When S_i diffusion in RhSi (rhodium silicide) (space group Pnma) (S kicks out Si and takes its lattice site en route) is calculated with PBEsol on rescaled r2SCAN geometries (remark: not checked against measurements), the Em along [010] (no ZPE) is 1.13 eV and the Em along [010] (incl. r2SCAN ZPE) is 1.09 eV.
We ran r2SCAN+rVV10 on rescaled r2SCAN geometries on He_i diffusion in MoN (molybdenum mononitride) (space group Pnma) (remark: not checked against measurements) and found that its Em along [010] (no ZPE) is 1.05 eV and its Em along [010] (incl. r2SCAN ZPE) is 1.02 eV.